DFT results

According to MACE-MPA-0 (machine-learned potential), Ga7YP8 (#156) has a volume of 22.1 Å³ per atom.
According to vdW-DF, Rb2AgPO4 (P21/m) has a calculated band gap of 2.49 eV.